Computed values

r²SCAN+rVV10 gives the etch step (*O)3Si(CH3) + H2O(g) → (*O)3Si(OH) + CH4(g) (H2O replacing CH3) on amorphous SiO2 with 4.1 Si-CH3 per nm² (at the Si that starts bonded to O at 1.61, O at 1.64, O at 1.66 and C at 1.84 Å, whose 1.84 Å bond breaks, 1.45 nm² cell) (remark: this method missed its lab check on barriers; may include the release of crowding strain; one patch of a glass that a learned potential made; one site of one small amorphous model) an Ea (from the adsorbed state) of 2.15 eV, a transition-state energy relative to the separated reactants of 1.76 eV and a backward barrier from the surface-bound products of 3.13 eV. HSE06-D3(BJ)//r²SCAN+rVV10 with a CCSD(T) cluster correction gives the reaction Si3H8(g) → SiH(SiH3)2* + H* (dissociative adsorption) at two bonded surface atoms (bare Si and bare Si) on H-covered Si(110) surface, apart from the reacting sites (lateral cell area of 1.25 nm²) (remark: r2SCAN+rVV10 missed its lab check on barriers) an Ea from the adsorbed state of 0.45 eV, a transition-state energy relative to the separated reactants of -0.21 eV, a reverse barrier height Eb,rev of 2.46 eV and an Ea,overall (largest energy increase from any state to a later one) of 0.45 eV.